First-principles data

| compound | system | functional | remark | result |
|---|---|---|---|---|
| O incorporated interstitially just under the mixed Al–Ir termination of IrAl(110) | 2.0 O atoms/nm², most stable site 2.15 to 4.3 Å deep | rev-vdW-DF2 | a whole plane shifted sideways, so it may depend on the slab's size | maximum atomic displacement d_max in the host 0.62 Å; host-lattice strain energy 2.05 eV |
| transition state for diffusion of B into the Si-terminated tetragonal MoSi2(112) surface | 1.2 B atoms/nm², between its most stable site up to 2.15 Å deep and that 2.15 to 4.3 Å deep | rev-vdW-DF2 | - | maximum atomic displacement d_max in the host 1.69 Å; host-lattice strain energy 2.56 eV |
| subsurface sulfur occupying an interstitial position in Si-terminated C54-type TiSi2(111) | axes a < b < c, 1.5 S atoms/nm², most stable site up to 2.15 Å deep | rev-vdW-DF2 | the clean surface is partly reconstructed; a host atom moved far off its site; metastable, as a structure with a displaced host atom lies lower | maximum atomic displacement d_max in the host 1.32 Å; host-lattice strain energy 2.92 eV |
| N adatom on the Si-terminated NiSi2(111) surface | 2.0 N atoms/nm², most stable site | rev-vdW-DF2 | - | maximum atomic displacement d_max in the host 0.50 Å; host-lattice strain energy 1.04 eV |
| atomic nitrogen on Pt(111) | the most weakly bound atom of an adsorbed layer of 4.2 N atoms/nm² (2 per cell), with the others left on the surface, most stable site | rev-vdW-DF2 | metastable, as a structure with two adatoms bonded lies lower | magnitude of the largest host-atom displacement from all N in the simulation cell 0.12 Å; substrate deformation energy per supercell caused by all its N atoms 0.25 eV |
| atomic N on the ferromagnetic Co(0001) surface | 2.1 N atoms/nm², most stable site | rev-vdW-DF2 | - | maximum atomic displacement d_max in the host 0.08 Å; host-lattice strain energy 0.12 eV |
| B incorporated interstitially just under the mixed Al–Sc termination of Al3Sc(111) | 1.1 B atoms/nm², most stable site 2.15 to 4.3 Å deep | rev-vdW-DF2 | a host atom moved far off its site | maximum atomic displacement d_max in the host 1.33 Å; host-lattice strain energy 1.37 eV |
| transition state for inward diffusion of H at CoSi(100) with mixed Co/Si termination | the most weakly bound atom of an adsorbed layer of 10.3 H atoms/nm² (8 per cell), with the others left on the surface, between its most stable site up to 2.15 Å deep and that 2.15 to 4.3 Å deep | rev-vdW-DF2 | - | magnitude of the largest host-atom displacement from all H in the simulation cell 0.38 Å; substrate deformation energy per supercell caused by all its H atoms 0.86 eV |
| subsurface interstitial F under the Rh(111) surface | 1.8 F atoms/nm², most stable site 2.15 to 4.3 Å deep | rev-vdW-DF2 | metastable, as a structure with a displaced host atom lies lower | maximum atomic displacement d_max in the host 0.71 Å; host-lattice strain energy 2.67 eV |
| subsurface interstitial H under the Ru(0001) surface | 1.7 H atoms/nm², most stable site 2.15 to 4.3 Å deep | rev-vdW-DF2 | - | maximum atomic displacement d_max in the host 0.05 Å; host-lattice strain energy 0.11 eV |
| interstitial hydrogen in the subsurface region of stepped Ir(211) | 1.4 H atoms/nm², most stable site up to 2.15 Å deep | rev-vdW-DF2 | - | maximum atomic displacement d_max in the host 0.14 Å; host-lattice strain energy 0.31 eV |
| transition state for inward diffusion of B at NiAl(110) with mixed Al/Ni termination | 1.4 B atoms/nm², between its most stable site on the surface and that up to 2.15 Å deep | rev-vdW-DF2 | - | maximum atomic displacement d_max in the host 0.85 Å; host-lattice strain energy 1.61 eV |
| subsurface interstitial H under the Ni/Si-terminated NiSi(111) surface | axes b < a < c, the most weakly bound atom of an adsorbed layer of 10.4 H atoms/nm² (8 per cell), with the others left on the surface, most stable site 2.15 to 4.3 Å deep | rev-vdW-DF2 | - | magnitude of the largest host-atom displacement from all H in the simulation cell 0.51 Å; substrate deformation energy per supercell caused by all its H atoms 1.08 eV |
| transition state for diffusion of H into the stepped Mo(321) surface | the most weakly bound atom of an adsorbed layer of 10.8 H atoms/nm² (6 per cell), with the others left on the surface, between its most stable site on the surface and that up to 2.15 Å deep | rev-vdW-DF2 | - | magnitude of the largest host-atom displacement from all H in the simulation cell 0.27 Å; substrate deformation energy per supercell caused by all its H atoms 0.65 eV |
| Si-terminated tetragonal WSi2(112) with subsurface interstitial H | 1.2 H atoms/nm², most stable site 2.15 to 4.3 Å deep | rev-vdW-DF2 | - | maximum atomic displacement d_max in the host 0.26 Å; host-lattice strain energy 0.35 eV |
| transition state for O diffusion into Al(111) | 2.0 O atoms/nm², between its most stable site on the surface and that up to 2.15 Å deep | rev-vdW-DF2 | - | maximum atomic displacement d_max in the host 0.50 Å; host-lattice strain energy 0.53 eV |